Within r2SCAN shifted to the HSE06 gap+SOC, IrSrCsH6 in No. 149 is found to have a photon energy hν at the 1 per micron onset of direct absorption of 3.88 eV, a computed offset of the absorption onset above the band gap of 0.49 eV, a photon energy hν at the 10 per micron onset of direct absorption of 4.89 eV, a linear absorption coefficient (direct transitions, 589 nm) of 0.00 per μm and an ideal solar cell efficiency η (thickness L = 0.5 μm, direct absorption) of 0.4 %. Sn2ZnO5 in No. 63 was studied in r2SCAN shifted to the HSE06 gap, where its photon energy hν at the 1 per micron onset of direct absorption equals 3.81 eV, its computed offset of the absorption onset above the band gap equals 1.06 eV, its photon energy hν at the 10 per micron onset of direct absorption equals 4.62 eV, its linear absorption coefficient (direct transitions, 589 nm) equals 0.00 per μm and its ideal solar cell efficiency η (thickness L = 0.5 μm, direct absorption) equals 1.0 %. Within r2SCAN+rVV10 shifted to the HSE06 gap, Pr(NO3)3·6H2O in No. 2 (remark: 4f levels left out) is found to have a photon energy hν at the 1 per micron onset of direct absorption of 5.94 eV, a computed offset of the absorption onset above the band gap of 0.58 eV, a photon energy hν at the 10 per micron onset of direct absorption of 6.50 eV, a linear absorption coefficient (direct transitions, 589 nm) of 0.00 per μm and an ideal solar cell efficiency η (thickness L = 0.5 μm, direct absorption) of 0.0 %. ScRb3S3 in No. 12 was studied in r2SCAN+rVV10 shifted to the HSE06 gap, where its photon energy hν at the 1 per micron onset of direct absorption equals 4.06 eV, its computed offset of the absorption onset above the band gap equals 0.45 eV, its photon energy hν at the 10 per micron onset of direct absorption equals 4.59 eV, its linear absorption coefficient (direct transitions, 589 nm) equals 0.00 per μm and its ideal solar cell efficiency η (thickness L = 0.5 μm, direct absorption) equals 0.1 %. Within r2SCAN shifted to the HSE06 gap, ReFr5O6 in No. 12 is found to have a photon energy hν at the 1 per micron onset of direct absorption of 3.56 eV, a computed offset of the absorption onset above the band gap of 0.47 eV, a photon energy hν at the 10 per micron onset of direct absorption of 3.83 eV, a linear absorption coefficient (direct transitions, 589 nm) of 0.00 per μm and an ideal solar cell efficiency η (thickness L = 0.5 μm, direct absorption) of 1.1 %. Zr2PrLaO7 in No. 74 was studied in r2SCAN shifted to the HSE06 gap (remark: 4f levels left out), where its photon energy hν at the 1 per micron onset of direct absorption equals 5.88 eV, its computed offset of the absorption onset above the band gap equals 0.47 eV, its photon energy hν at the 10 per micron onset of direct absorption equals 6.39 eV, its linear absorption coefficient (direct transitions, 589 nm) equals 0.00 per μm and its ideal solar cell efficiency η (thickness L = 0.5 μm, direct absorption) equals 0.0 %. hydrogen fluoride (HF) in No. 63 was studied in r2SCAN+rVV10 shifted to the HSE06 gap, where its photon energy hν at the 1 per micron onset of direct absorption equals 9.79 eV, its computed offset of the absorption onset above the band gap equals 0.03 eV, its photon energy hν at the 10 per micron onset of direct absorption equals 10.70 eV, its linear absorption coefficient (direct transitions, 589 nm) equals 0.00 per μm and its ideal solar cell efficiency η (thickness L = 0.5 μm, direct absorption) equals 0.0 %. Within r2SCAN+rVV10 shifted to the HSE06 gap, CsCaTmCl6 in P312 (remark: 4f levels left out) is found to have a photon energy hν at the 1 per micron onset of direct absorption of 7.23 eV, a computed offset of the absorption onset above the band gap of 0.06 eV, a photon energy hν at the 10 per micron onset of direct absorption of 7.35 eV, a linear absorption coefficient (direct transitions, 589 nm) of 0.00 per μm and an ideal solar cell efficiency η (thickness L = 0.5 μm, direct absorption) of 0.0 %. C8H18ClLiN2O4 in No. 43 was studied in r2SCAN+rVV10 shifted to the HSE06 gap, where its photon energy hν at the 1 per micron onset of direct absorption equals 6.25 eV, its computed offset of the absorption onset above the band gap equals 0.06 eV, its photon energy hν at the 10 per micron onset of direct absorption equals 6.56 eV, its linear absorption coefficient (direct transitions, 589 nm) equals 0.00 per μm and its ideal solar cell efficiency η (thickness L = 0.5 μm, direct absorption) equals 0.0 %. Within r2SCAN+rVV10 shifted to the HSE06 gap, C2H3AgN6O2 in No. 14 is found to have a photon energy hν at the 1 per micron onset of direct absorption of 3.90 eV, a computed offset of the absorption onset above the band gap of 0.10 eV, a photon energy hν at the 10 per micron onset of direct absorption of 4.04 eV, a linear absorption coefficient (direct transitions, 589 nm) of 0.00 per μm and an ideal solar cell efficiency η (thickness L = 0.5 μm, direct absorption) of 0.1 %. CdCeRbS3 in No. 63 was studied in r2SCAN+rVV10 shifted to the HSE06 gap, where its photon energy hν at the 1 per micron onset of direct absorption equals 3.41 eV, its computed offset of the absorption onset above the band gap equals 0.03 eV, its photon energy hν at the 10 per micron onset of direct absorption equals 5.45 eV, its linear absorption coefficient (direct transitions, 589 nm) equals 0.00 per μm and its ideal solar cell efficiency η (thickness L = 0.5 μm, direct absorption) equals 0.5 %. Cr5O10P2 in No. 2 was studied in r2SCAN+U shifted to the HSE06 gap, where its photon energy hν at the 1 per micron onset of direct absorption equals 3.74 eV, its computed offset of the absorption onset above the band gap equals 0.09 eV, its photon energy hν at the 10 per micron onset of direct absorption equals 4.80 eV, its linear absorption coefficient (direct transitions, 589 nm) equals 0.00 per μm and its ideal solar cell efficiency η (thickness L = 0.5 μm, direct absorption) equals 0.3 %. Hg(IO3)2 in P21 was studied in r2SCAN+rVV10 shifted to the HSE06 gap, where its photon energy hν at the 1 per micron onset of direct absorption equals 4.52 eV, its computed offset of the absorption onset above the band gap equals 0.24 eV, its photon energy hν at the 10 per micron onset of direct absorption equals 4.74 eV, its linear absorption coefficient (direct transitions, 589 nm) equals 0.00 per μm and its ideal solar cell efficiency η (thickness L = 0.5 μm, direct absorption) equals 0.0 %. Pb2BaIF5 in No. 129 was studied in r2SCAN shifted to the HSE06 gap, where its photon energy hν at the 1 per micron onset of direct absorption equals 4.20 eV, its computed offset of the absorption onset above the band gap equals 0.33 eV, its photon energy hν at the 10 per micron onset of direct absorption equals 4.52 eV, its linear absorption coefficient (direct transitions, 589 nm) equals 0.00 per μm and its ideal solar cell efficiency η (thickness L = 0.5 μm, direct absorption) equals 0.0 %. Within r2SCAN+rVV10 shifted to the HSE06 gap, C12H12N2O4 in No. 9 is found to have a photon energy hν at the 1 per micron onset of direct absorption of 4.52 eV, a computed offset of the absorption onset above the band gap of 0.08 eV, a photon energy hν at the 10 per micron onset of direct absorption of 4.52 eV, a linear absorption coefficient (direct transitions, 589 nm) of 0.00 per μm and an ideal solar cell efficiency η (thickness L = 0.5 μm, direct absorption) of 0.0 %. Within r2SCAN shifted to the HSE06 gap, α-cristobalite beryllium fluoride in No. 92 is found to have a photon energy hν at the 1 per micron onset of direct absorption of 11.32 eV, a computed offset of the absorption onset above the band gap of 0.65 eV, a photon energy hν at the 10 per micron onset of direct absorption of 11.65 eV, a linear absorption coefficient (direct transitions, 589 nm) of 0.00 per μm and an ideal solar cell efficiency η (thickness L = 0.5 μm, direct absorption) of 0.0 %. C10H20N2O8 in Pc was studied in r2SCAN+rVV10 shifted to the HSE06 gap, where its photon energy hν at the 1 per micron onset of direct absorption equals 6.83 eV, its computed offset of the absorption onset above the band gap equals 0.30 eV, its photon energy hν at the 10 per micron onset of direct absorption equals 7.49 eV, its linear absorption coefficient (direct transitions, 589 nm) equals 0.00 per μm and its ideal solar cell efficiency η (thickness L = 0.5 μm, direct absorption) equals 0.0 %. nitrous anhydride (N2O3) in No. 19 was studied in r2SCAN+rVV10 shifted to the HSE06 gap, where its photon energy hν at the 1 per micron onset of direct absorption equals 2.81 eV, its computed offset of the absorption onset above the band gap equals 0.07 eV, its photon energy hν at the 10 per micron onset of direct absorption equals 2.92 eV, its linear absorption coefficient (direct transitions, 589 nm) equals 0.00 per μm and its ideal solar cell efficiency η (thickness L = 0.5 μm, direct absorption) equals 5.4 %. Within r2SCAN shifted to the HSE06 gap, ordered Rb1.5Li0.5CeO3 in No. 12 is found to have a photon energy hν at the 1 per micron onset of direct absorption of 4.48 eV, a computed offset of the absorption onset above the band gap of 0.22 eV, a photon energy hν at the 10 per micron onset of direct absorption of 4.66 eV, a linear absorption coefficient (direct transitions, 589 nm) of 0.00 per μm and an ideal solar cell efficiency η (thickness L = 0.5 μm, direct absorption) of 0.0 %. PZO (PbZrO3) in No. 99 was studied in r2SCAN shifted to the HSE06 gap, where its photon energy hν at the 1 per micron onset of direct absorption equals 3.74 eV, its computed offset of the absorption onset above the band gap equals 0.56 eV, its photon energy hν at the 10 per micron onset of direct absorption equals 4.69 eV, its linear absorption coefficient (direct transitions, 589 nm) equals 0.00 per μm and its ideal solar cell efficiency η (thickness L = 0.5 μm, direct absorption) equals 0.3 %. C8H24AsInSi2 in No. 2 was studied in r2SCAN+rVV10 shifted to the HSE06 gap, where its photon energy hν at the 1 per micron onset of direct absorption equals 4.82 eV, its computed offset of the absorption onset above the band gap equals 0.06 eV, its photon energy hν at the 10 per micron onset of direct absorption equals 5.28 eV, its linear absorption coefficient (direct transitions, 589 nm) equals 0.00 per μm and its ideal solar cell efficiency η (thickness L = 0.5 μm, direct absorption) equals 0.0 %. Within r2SCAN shifted to the HSE06 gap, Gd3Ba3NaSi6O20 in No. 40 is found to have a photon energy hν at the 1 per micron onset of direct absorption of 6.61 eV, a computed offset of the absorption onset above the band gap of 0.22 eV, a photon energy hν at the 10 per micron onset of direct absorption of 7.76 eV, a linear absorption coefficient (direct transitions, 589 nm) of 0.00 per μm and an ideal solar cell efficiency η (thickness L = 0.5 μm, direct absorption) of 0.0 %. Ba3Ho2WO9 in P-3m1 was studied in r2SCAN shifted to the HSE06 gap (remark: 4f levels left out), where its photon energy hν at the 1 per micron onset of direct absorption equals 4.13 eV, its computed offset of the absorption onset above the band gap equals 0.26 eV, its photon energy hν at the 10 per micron onset of direct absorption equals 4.59 eV, its linear absorption coefficient (direct transitions, 589 nm) equals 0.00 per μm and its ideal solar cell efficiency η (thickness L = 0.5 μm, direct absorption) equals 0.0 %. Within r2SCAN+rVV10 shifted to the HSE06 gap, Rb2(O2)Br2 in P-3m1 is found to have a photon energy hν at the 1 per micron onset of direct absorption of 3.30 eV, a computed offset of the absorption onset above the band gap of 0.12 eV, a photon energy hν at the 10 per micron onset of direct absorption of 3.37 eV, a linear absorption coefficient (direct transitions, 589 nm) of 0.00 per μm and an ideal solar cell efficiency η (thickness L = 0.5 μm, direct absorption) of 2.2 %. Rb4U3O8(AsO4)2 in P21/m was studied in r2SCAN shifted to the HSE06 gap, where its photon energy hν at the 1 per micron onset of direct absorption equals 4.04 eV, its computed offset of the absorption onset above the band gap equals 0.04 eV, its photon energy hν at the 10 per micron onset of direct absorption equals 4.39 eV, its linear absorption coefficient (direct transitions, 589 nm) equals 0.00 per μm and its ideal solar cell efficiency η (thickness L = 0.5 μm, direct absorption) equals 0.0 %. Within r2SCAN shifted to the HSE06 gap, Mg3PoO6 in No. 148 is found to have a photon energy hν at the 1 per micron onset of direct absorption of 3.48 eV, a computed offset of the absorption onset above the band gap of 0.32 eV, a photon energy hν at the 10 per micron onset of direct absorption of 3.92 eV, a linear absorption coefficient (direct transitions, 589 nm) of 0.00 per μm and an ideal solar cell efficiency η (thickness L = 0.5 μm, direct absorption) of 1.2 %. Within r2SCAN shifted to the HSE06 gap, NpO5As in No. 15 is found to have a photon energy hν at the 1 per micron onset of direct absorption of 3.42 eV, a computed offset of the absorption onset above the band gap of 0.12 eV, a photon energy hν at the 10 per micron onset of direct absorption of 4.95 eV, a linear absorption coefficient (direct transitions, 589 nm) of 0.00 per μm and an ideal solar cell efficiency η (thickness L = 0.5 μm, direct absorption) of 1.4 %. Within r2SCAN+rVV10 shifted to the HSE06 gap, Sr3CaS4 in P4/mmm is found to have a photon energy hν at the 1 per micron onset of direct absorption of 3.90 eV, a computed offset of the absorption onset above the band gap of 0.49 eV, a photon energy hν at the 10 per micron onset of direct absorption of 4.10 eV, a linear absorption coefficient (direct transitions, 589 nm) of 0.00 per μm and an ideal solar cell efficiency η (thickness L = 0.5 μm, direct absorption) of 0.1 %. Within r2SCAN+U shifted to the HSE06 gap, MnAsO4·H2O in No. 15 is found to have a photon energy hν at the 1 per micron onset of direct absorption of 3.95 eV, a computed offset of the absorption onset above the band gap of 0.14 eV, a photon energy hν at the 10 per micron onset of direct absorption of 4.85 eV, a linear absorption coefficient (direct transitions, 589 nm) of 0.00 per μm and an ideal solar cell efficiency η (thickness L = 0.5 μm, direct absorption) of 0.1 %. Within r2SCAN shifted to the HSE06 gap, TiHgK2O4 in No. 5 is found to have a photon energy hν at the 1 per micron onset of direct absorption of 4.66 eV, a computed offset of the absorption onset above the band gap of 0.83 eV, a photon energy hν at the 10 per micron onset of direct absorption of 4.88 eV, a linear absorption coefficient (direct transitions, 589 nm) of 0.00 per μm and an ideal solar cell efficiency η (thickness L = 0.5 μm, direct absorption) of 0.0 %. Within r2SCAN+U shifted to the HSE06 gap, MnCsPO3F3 in No. 4 is found to have a photon energy hν at the 1 per micron onset of direct absorption of 3.89 eV, a computed offset of the absorption onset above the band gap of 0.02 eV, a photon energy hν at the 10 per micron onset of direct absorption of 4.01 eV, a linear absorption coefficient (direct transitions, 589 nm) of 0.00 per μm and an ideal solar cell efficiency η (thickness L = 0.5 μm, direct absorption) of 0.1 %. Within r2SCAN+U shifted to the HSE06 gap, Ba2CoF6 in P-1 is found to have a photon energy hν at the 1 per micron onset of direct absorption of 6.36 eV, a computed offset of the absorption onset above the band gap of 1.30 eV, a photon energy hν at the 10 per micron onset of direct absorption of 6.97 eV, a linear absorption coefficient (direct transitions, 589 nm) of 0.00 per μm and an ideal solar cell efficiency η (thickness L = 0.5 μm, direct absorption) of 0.0 %.